First-principles data

DFT-LDA run on InNaO [P4/mmm, tetragonal], biaxial ε_∥ = -1.2%, (001) plane finished: DOS within ~0.2 eV of E_F = 0.207 states/eV per atom, Fermi-surface average of v_F = 5.880 10⁵ m/s, strain energy = 1.686 meV atom⁻¹, average in-plane normal stress (+ tensile, − compressive) = -1.551 GPa
SCAN run on hcp Rh [P63/mmc] finished: DOS within ~0.2 eV of E_F = 1.638 states/eV per atom